Computed values

With GFN1-xTB (tight binding), we obtain for Pb4Bi4Se5Te5 (Pm) a GH of 19.96 GPa, a Hill-averaged Young's modulus of 53.55 GPa and a polycrystalline Poisson's ratio ν (Hill average) of 0.341.

Calculations on U2TlSe6 (Immm) with PBEsol+SOC yield a magnetization M of 0.3 μ_B/atom.

Calculations on GaNbO4 (P1) (P1 order with 59% unlike pairs) with MACE-MPA-0 (machine-learned potential) yield a relative energy vs. C2/m ordering of 81.98 meV per atom.

Calculations on Sr2Ir4CuSb3 (P-4m2) with DFT-PBEsol yield a volume of 20 Å3/atom.

Calculations on Ag3Al5 (Cm) with optPBE-vdW yield a density of states within about 0.2 eV of the Fermi energy of 0.268 states/eV per atom.

Calculations on KIrS2 (P63/mmc) with DFT-PBEsol yield a bulk modulus B of 76 GPa.

Calculations on TiSn3SSe7 (P3m1) with mBEEF yield a CBM effective mass of 0.84 m0.

With vdW-DF-cx, we obtain for CsCdIrCl6 (P312) a bulk modulus B of 22 GPa.

Calculations on TaPd2Ni (I4/mmm) with DFT-r2SCAN yield a frequency of the lowest Γ-point optical mode (negative values denote imaginary frequencies) of 131.2 cm^-1.

With DFT-PBEsol, we obtain for ZrTiCo2 (P4/mmm) (P4/mmm order with 67% unlike pairs) a volume of 14 Å3/atom.

Calculations on TaW6Nb (P4/mmm) with PET-OMat-S (machine-learned potential) yield a frequency of the lowest Γ-point optical mode (negative values denote imaginary frequencies) of 127.0 cm^-1.

Calculations on FeOI (P2/c) with rVV10 yield an a of 3.677 Å, a b of 8.965 Å, a c-axis length of 5.216 Å, a crystal density of 5.331 g/cm^3, an average distance from each atom to its closest neighbor of 2.224 Å and a lattice parameter β (conventional cell) of 133.9 deg.

With PET-OMat-S (machine-learned potential), we obtain for Be3HgZn3S7 (R3m) a GH of 36.36 GPa, a Hill-averaged Young's modulus of 93.35 GPa, an elastic modulus C11 of 116.7 GPa, an elastic modulus C12 of 43.44 GPa, an elastic modulus C13 of 43.20 GPa and an elastic modulus C33 of 160.5 GPa.

With r2SCAN+D3(BJ), we obtain for W3NbS2Se4Te2 (P3m1) a density of states within about 0.4 eV of the Fermi energy of 0.310 states/eV per atom.

Calculations on HfFe4Zn2Ge (P4/mmm) with DFT (LDA) yield a magnetization M of 0.6 μ_B/atom.

With optB86b-vdW, we obtain for Co3CuSn4 (P3m1) (remark: doubtful: it includes the strain energy of another functional's geometry) a ΔEf of 0.3 eV/atom.

Calculations on CaVS3 (Pnma) with DFT-HSE06 yield a volume of 19 Å3/atom.

With DFT-PBEsol, we obtain for LaLuO3 (R-3c) a volume of 15 Å3/atom.

Calculations on LaLuV2O8 (I-4m2) (-2.4% biaxial strain in the (100) plane) with DFT-r2SCAN yield a calculated electronic band gap of 3.3 eV.

Calculations on Y2Cu2Ge (Cmmm) with SevenNet-0 (machine-learned potential) yield a bulk modulus B of 69 GPa.

Calculations on TiZnAl (P63/mmc) (-1% uniaxial strain along [1-100]) with DFT-HSE06 yield a strain energy per atom of 1.060 meV per atom and a uniaxial tensile stress (negative in compression) of -2.210 GPa.

In experiments on Fe3Ge (P63/mmc), the saturation moment per atom is 1.65 μB (hexagonal D0_19 (ε), 0 K). Calculations on D019 Fe3Ge (P63/mmc) with DFT (LDA) yield a magnetization M of 1.4 μ_B/atom.

Calculations on Si4Ge3Sn (Cmm2) with HSEsol yield a calculated electronic band gap of 0.6 eV.

With DFT-r2SCAN, we obtain for SnSi2 (Pmna) (+3% uniaxial strain along [010]) a longest Sn bond length in the first coordination shell of 2.847 Å and a ⟨ε⊥⟩ of -0.910 %.